## LiZn$_{2}$GaS$_{4}$ [I$\bar{4}$2m], cadmium on the zinc site, 1 in 8
AM05 results
remark: doubtful: it includes the strain energy of another functional's geometry
ΔE$_{sub}$: 0.22 eV

## Zr3AlC2 MAX phase [P63/mmc], Zn substituting for Al, 1 in 6
r²SCAN+D3(BJ)-ATM results
ΔE$_{sub}$: 0.76 eV

## dinickel germanide [P6$_{3}$/mmc], iron on the nickel site (11-fold site), 1 in 24
LDA results
remark: doubtful
ΔE$_{sub}$: 0.45 eV

## NiAg$_{2}$Cu$_{5}$ [Pmmm], platinum on the copper site (next to 2 Ag and 10 Cu), 1 in 20
r²SCAN+rVV10 results
ΔE$_{sub}$: -0.88 eV

## LaCu$_{4}$Ga$_{6}$ [P$\bar{6}$m2], silicon on the gallium site (12-fold site), 1 in 18
r²SCAN results
ΔE$_{sub}$: 0.60 eV

## ordered Sn$_{0.5}$Ge$_{0.5}$Te [Cm], antimony on the tin site (site 3 of 4), 1 in 12
HSE06 results
remark: doubtful: it includes the strain energy of another functional's geometry
ΔE$_{sub}$: 1.15 eV

## Ca$_{5}$Zn$_{2}$Al [Fmmm], mercury on the zinc site, 1 in 8
SevenNet-l3i5 (machine-learned potential) results
ΔE$_{sub}$: -0.67 eV

## K$_{2}$NaIrCl$_{6}$ [I4/m], sulfur on the chlorine site (2-fold site), 1 in 18
optPBE-vdW results
remark: doubtful: it includes the strain energy of another functional's geometry
ΔE$_{sub}$: 1.93 eV

## NiAl2O4 [I41/amd], Hg substituting for Al, 1 in 8
r²SCAN results
remark: doubtful: the run may have ended in a false, metastable or unconverged electronic or spin state
ΔE$_{sub}$: 7.82 eV

## ScCuHfSe$_{4}$ [Imma], cobalt on the copper site, 1 in 4
GGA-PBEsol results
ΔE$_{sub}$: 1.07 eV

## Ta$_{3}$B$_{2}$ [P4/mbm], titanium on the tantalum site (12-fold site), 1 in 18
r²SCAN+D3(BJ) results
ΔE$_{sub}$: -0.08 eV

## ordered In$_{0.75}$Ga$_{0.25}$S [Pm], selenium on the sulfur site (site 4 of 4), 1 in 16
HSE06 results
ΔE$_{sub}$: 0.15 eV

## Te$_{2}$O$_{3}$F$_{2}$ [P$\bar{1}$], selenium on the oxygen site (site 3 of 3), 1 in 12
GGA-PBEsol results
remark: doubtful: it includes the strain energy of another functional's geometry
ΔE$_{sub}$: 2.80 eV

## Ti$_{4}$N$_{2}$PSb [P$\bar{6}$m2], selenium on the phosphorus site, 1 in 4
SevenNet-l3i5 (machine-learned potential) results
remark: doubtful: it relaxed to a cell whose proportions differ from the given one's by over 8%
ΔE$_{sub}$: 0.11 eV

## Sb$_{2}$SeTe$_{2}$ [P$\bar{1}$], chlorine on the selenium site (6-fold site), 1 in 6
PET-MAD-S 1.6+D3(BJ) (machine-learned potential) results
ΔE$_{sub}$: -0.52 eV

## ilmenite NiTiO3 [R-3], Ge substituting for Ni, 1 in 8
GGA-PBEsol results
remark: not the ground state
ΔE$_{sub}$: -0.92 eV